amorphous SiO2 with 4.1 OH per nm², band of the O-H stretch of hydrogen-bonded OH bonded to Si (the higher in wavenumber of 2 such; one mode per cell) at the reacting site before the step O-H* + SiMe3(NC4H8) → O-SiMe2(NC4H8)* + CH4, 1.5 nm² cell by r2SCAN+rVV10 (remark: not checked against measurements; one small patch, and a learned potential made the glass) -> infrared intensity per cell for polarization perpendicular to the surface 0.3 km/mol